NSbThZn in P4/nmm, no. 129 by DFT-r2SCAN => calculated density 8.48 g cm⁻³, energy relative to competing phases -68 meV atom⁻¹, E$_{coh}$ per atom 4.85 eV/atom
TlAuSe$_2$ (thallium gold selenide) in P4/mbm, no. 127 by DFT-HSE06 => calculated E$_{gap}$ 0.00 eV
GeHLaPt in I4$_1$md, no. 109 by DFT-PBE => atomic volume 17.6 Å³/atom
CuO$_6$Si$_2$Sr in P-1, no. 2 by r2SCAN+rVV10 => calculated direct gap E$_g$^dir 2.04 eV
CuCrO2 in P63/mmc by DFT-r2SCAN => net magnetization 0.00 Bohr magnetons per atom
ThU$_2$O$_6$ (thorium uranium oxide) in Immm, no. 71 by DFT-r2SCAN => atomic volume 14.0 Å³/atom
EuGa2H8 in C2/m by DFT-r2SCAN => ΔH$_f$ -0.17 eV/atom
Ni2O3 in R-3, transition: Curie by PBE force theorem => force-theorem Weiss temperature -240 K
Rb$_2$NaCoF$_6$ (rubidium sodium cobalt fluoride) in Fm-3m, no. 225 by r2SCAN+rVV10 => calculated density 4.38 g cm⁻³, E$_{coh}$ per atom 4.14 eV/atom
KSr$_2$LaTe$_4$ (potassium strontium lanthanum telluride) in P2$_1$/m, no. 11 by r2SCAN+rVV10 => atomic volume 37.7 Å³/atom
CdFe$_2$S$_4$ (cadmium iron sulfide) in I-42m, no. 121 by DFT-r2SCAN => calculated density 3.79 g cm⁻³, energy relative to competing phases 52 meV atom⁻¹, E$_{coh}$ per atom 3.74 eV/atom
B$_2$FeO$_6$Y in R32, no. 155 by r2SCAN+U => maximum local magnetic moment 4.06 μ_B, magnetization 0.00 T, energy gain of the FM state over the most stable alternative spin configuration -42 meV per magnetic atom
Li$_2$BeP$_2$ (lithium beryllium phosphide) in P-42$_1$m, no. 113 by DFT-r2SCAN => atomic volume 14.2 Å³/atom
HgO (mercury oxide) in Cmcm, no. 63 by QSGW => calculated E$_{gap}$ 3.75 eV; vs experimental value: HgO (montroydite, Pnma): band gap = 1.9 eV
K$_2$AgCuCl$_6$ (potassium silver copper chloride) in P2$_1$/c, no. 14 by r2SCAN+rVV10 => calculated density 3.24 g cm⁻³, energy relative to competing phases 4 meV atom⁻¹, E$_{coh}$ per atom 3.07 eV/atom, density of states at the Fermi level 0.19 per eV per atom
Cu$_2$Se$_4$SiZn in Pmn2$_1$, no. 31 by r2SCAN+rVV10 => atomic volume 20.8 Å³/atom